Simulation summary

According to r²SCAN molecular dynamics, the recoil ejection of Cl from the surface of Cl-modified (100) Si (2×1 reconstruction, starting termination of 1 OH + 1 H per dimer, OH on one side of the row only, 1.7 Cl-for-OH substitutions per nm²) (5.115 eV primary knock-on atom Cl, 0.10 Å deeper than the outermost atom, 1 Cl–Si bond to the slab, directed along the normal toward vacuum, 1.18 nm² cell, 0 K, one simulation) has a site-projected magnetic moment of the Cl (atomic spheres) at 10.3 fs of 0.00 μ_B, a site-projected magnetic moment of the Cl (atomic spheres) at 22.3 fs of 0.00 μ_B, a site-projected magnetic moment of the Cl (atomic spheres) at 34.3 fs of 0.00 μ_B, a site-projected magnetic moment of the Cl (atomic spheres) at 50.8 fs of 0.00 μ_B and a site-projected magnetic moment of the Cl (atomic spheres) at 70.3 fs of 0.37 μ_B.